With GGA-PBEsol, we obtain for rhombohedral TiLa2CaO6 [R-3, no. 148] a formation energy of -3.38 eV per atom.